Calculations on the reaction O-H* + TiCl4 → O-TiCl3* + HCl at a full inhibitor layer of aniline (bound by aniline + OH* → C6H6N* + H2O; 2.7 per nm²), less one molecule per cell, on non-crystalline TiO₂ with 4.1 surface OH groups per square nanometer (surface cell area 1.46 nm², p = 10 Pa) with transition-state theory on r2SCAN+rVV10 (remark: not checked against measurements; one patch of a glass that a learned potential made; with estimated vibrations) yield an Arrhenius activation energy of the reaction from the adsorbed state at 250 °C of 0.97 eV, a base-10 logarithm of the Arrhenius A factor for reaction from the adsorbed precursor state in s⁻¹ at 250 °C of 13.1, a log k (base 10, k in s⁻¹) for the surface reaction from the adsorbed state at 250 °C of 3.7, a base-10 logarithm of the reverse rate coefficient in s⁻¹ at 250 °C of 12.1, an Ea for desorption of the gaseous product (Arrhenius, 250 °C) of 0.29 eV and a log10 of the product desorption prefactor in s⁻¹ (250 °C) of 15.2.